DFT results

At the r2SCAN+rVV10 level, a neutral Ti-on-Nb antisite in TiNbC2 in R-3m (28-atom cell) shows a near-Fermi-level density of states (DOS, window half-width ≈ 0.4 eV) of 0.284 states/eV per atom.

At the r²SCAN level, substitutional Bi on the Si site (site 4 of 4) in Ti3IrSi4 in Pm, monoclinic (6.25% Bi-doped) shows a near-Fermi-level density of states (DOS, window half-width ≈ 0.4 eV) of 0.529 states/eV per atom.

According to DFT-LDA, Ni at a substitutional site in Fe in I4/mmm, tetragonal (biaxial ε_∥ = +3% on (001), 12.5% Ni) has a near-Fermi-level density of states (DOS, window half-width ≈ 0.4 eV) of 1.112 states/eV per atom, a spin polarisation near the Fermi level of -11.85 %, a net μ_spin per cell of 17.42 μB and a maximum spin magnetic moment on a single atom of 2.466 μB.

At the HSE level, the (11-20) face of Sn2GeSi in R3m, rhombohedral (6.4 Å thick hydrogen-passivated film) shows an electron affinity χ of 3.14 eV.

At the GGA-PBEsol level, the (1 1 1) face of GdPt3 in Pm-3m, cubic (9.4 Å thin film) shows a WF of 4.29 eV.

According to GGA-PBE, the (11-20) surface of Zn2SSe in P3m1 (7.9 Å film) has a mean nearest-neighbor separation of 2.335 angstrom, a vertical distance between the film's topmost and bottommost nuclei of 6.480 angstrom and a shortest nearest-neighbor distance of 2.269 angstrom.

According to r²SCAN, the (110) surface of Ge in Ia-3 (9.8 Å film, hydrogen-capped) has an electron affinity χ of 4.34 eV.

According to HSE06@PBE, the (1 1 0) face of zinc-blende SiGe (15.7 Å thick hydrogen-passivated film) has a calculated direct gap E_g,dir of 1.454 eV.